Calculated properties

amorphous In-Ga-Zn oxide (In:Ga:Zn = 2:1:3), H atom (neighbours Zn at 1.59 Å (which has 3 O), Zn at 1.65 Å (4 O); nearest O at 2.34 and 2.52 Å) at interstitial H (charge -1; as H on metal; nearest metals Zn at 1.6 Å, Zn at 1.7 Å, In at 2.9 Å, In at 3.1 Å and Zn at 3.3 Å)
functional: HSE06 on r2SCAN geometries
remark: such values missed their lab check, which had only other elements; a learned potential made the glass; usually not the lowest form at this charge
quadrupole coupling C_Q of ²H: 0.078 MHz
field-gradient asymmetry η: 0.40

layered hexagonal AlN alloyed with Gd (41.7% of the cation sublattice), flat layers imposed, fully relaxed, single Al28Gd20N48 SQS
functional: HSE06 on r2SCAN+rVV10 geometries
remark: this method missed its lab check; 4f levels left out
calculated band gap (counting any defect levels): 2.03 eV

gas-phase dissociative ionization e⁻ + BMe2(SMe) → BMe2 + SMe⁺ + 2 e⁻
functional: CCSD(T)//ωB97X-D3(BJ)
remark: not checked against measurements
thermochemical threshold energy at 0 K: 13.80 eV

substitutional S on Si sites at the MoSi2(110)/TaN(0001) interface (tetragonal MoSi2, N-terminated WC-type TaN), area per solute 0.71 nm², supercell with 4:9 surface cells, rotation angle 0.1°, in-plane strains in TaN of 2.8% and 2.5%
functional: r2SCAN
remark: not checked against measurements; an idealized interface, with no sites tried inside the TaN
segregation energy from a substitutional site in bulk MoSi2 (negative if bound) (most stable site): -1.52 eV